First-principles data

| formula | space group | case | theory | remark | result |
|---|---|---|---|---|---|
| CF$_4$ over fluorinated c-In$_2$O$_3$(111) (bixbyite, 3.4 F_br per nm²) | - | coverage 0.56 per nm², intact | r²SCAN+rVV10 | - | shortest nonbonded distance from adsorbate F to surface In 2.86 Å; largest change in C-F bond length on adsorption -0.017 Å |
| the product complex of the gas-phase ligand exchange SnCl2 + AlI3 → SnClI + AlClI2 | - | singlet | ωB97X-D3(BJ) | - | entropy at 298 K and 1 bar relative to the separated reactants -167.9 J/(mol K); Sn-I distance (additional bond between the two reactants) 2.88 Å; Sn-I Mayer bond order (additional bond between the two reactants) 0.66; Cl-Al distance (additional bond between the two reactants) 2.22 Å; Cl-Al Mayer bond order (additional bond between the two reactants) 0.78; total Hirshfeld charge on the first reactant's atoms 0.02 e |
| Ir-Al compound IrAl | Pm$\bar{3}$m | vacancy-mediated Na diffusion, on Al's site, paired with a vacancy of Al | RPBE on r²SCAN geometries | the same calculation in r2SCAN missed its lab check; may not be converged with the cell's size; an upper bound | activation energy of diffusion at a fixed vacancy concentration 2.47 eV |
| α-quartz SiO$_2$ | - | substitutional Hf impurity at the Si site complexed with H in an interstitial position ($\mathrm{Hf_{Si}}$–$\mathrm{H_{i}}$), in its lowest form at each charge | HSE | not checked against measurements | lowest principal value of the elastic dipole (positive if it expands the crystal) (charge -1, Fermi level at the valence band top) 2.1 eV; middle principal value of the elastic dipole (positive if it expands the crystal) (charge -1, Fermi level at the valence band top) 5.9 eV; highest principal value of the elastic dipole (positive if it expands the crystal) (charge -1, Fermi level at the valence band top) 10.0 eV |